Computed values

At the r2SCAN+rVV10 level, GeNi<sub>2</sub>Pt<sub>2</sub>Si in P4mm, No. 99 shows a density of states within about 0.4 eV of the Fermi level of 0.184 states/eV per atom.
At the r²SCAN level, IrIn2O6 in P42/mnm shows a density of states within about 0.4 eV of the Fermi level of 0.355 states/eV per atom, a spin polarisation near the Fermi level of 35.87 % and a largest spin moment on one atom of 0.506 μB.
According to HISS, CaTiSb2 in R-3m has a density of states within about 0.4 eV of the Fermi level of 0.197 states/eV per atom.
At the MS0 level, a substitutional calcium impurity at the lithium site (CaLi) in F<sub>6</sub>IrLi in R-3, No. 148 (1 out of 4) (remark: doubtful: the cells may differ in a second way, such as a distortion that only some of them made, so their differences needn't come from the stated change) shows a density of states within about 0.4 eV of the Fermi level of 0.375 states/eV per atom.